Computed values

formula	symmetry	case	theory	mean atomic volume [Å³/atom]
AuTlTe	Pbca, no. 61	-	DFT (r2SCAN)	31.7
HgSiSe3	C2221, no. 20	-	DFT (r2SCAN)	27.8
WTa	Pm-3m, no. 221	-	DFT (r2SCAN)	16.8
SbNOF8	P1, no. 1	spin-paired calculation	r2SCAN+rVV10	13.5